Computed values

formula & space group & functional & remark & mixing energy relative to AgZn and AgLi in the Pm-3m structure [meV atom⁻¹] \\
\hline
ZnLiAg2 & #123 & LDA & doubtful: it includes the strain energy of another functional's geometry & -49.11 \\
Zn3LiAg4 & #229 & PBEsol & doubtful & -34.15 \\